According to HSE06@PBE, Ga2AlP2As (P3m1) (at 6 GPa) has a theoretical smallest direct gap of 2.637 eV. According to EAM (force field), trigonal NiAl2 (P-3m1) (-0.8% axial strain in the [0001] direction) (remark: without LO-TO splitting) has a top zone-centre optical mode of 334 1/cm. According to GLLB-SC, orthorhombic MgHgH3F (Amm2) (under 4 GPa pressure) has a theoretical smallest direct gap of 1.692 eV. According to PBEsol, monoclinic InGaAl2P4 (Cm) ((001) in-plane biaxial strain of -1.5%) has an atomic volume of 21.1 Å3/atom. At the PBEsol level, rhombohedral Al4HfZrC5 (R3m) ((0001) in-plane biaxial strain of +1.5%) shows a density of states within about 0.4 eV of the Fermi energy of 0.167 states/eV per atom, an E(ε) − E(0) of 7.646 meV atom⁻¹ and an average in-plane normal stress (+ tensile, − compressive) of 6.776 GPa. According to PBEsol, hexagonal HfMoN2 (P-6m2) has a K0 of 259 GPa. According to PBEsol, monoclinic NaLiAg2In4S8 (C2) (+4.5% equibiaxial strain in (001), other strain components zero) has a CBM effective mass of 0.16 mₑ. According to PET-OMAD-S (machine-learned potential), cubic GaSc3N4 (P-43m) has a VRH shear modulus G of 49.34 GPa, a Young's modulus (Voigt–Reuss–Hill average) of 133.3 GPa, an elastic stiffness constant C11 of 191.2 GPa, an elastic stiffness constant C12 of 127.3 GPa and an elastic stiffness constant C44 of 66.04 GPa.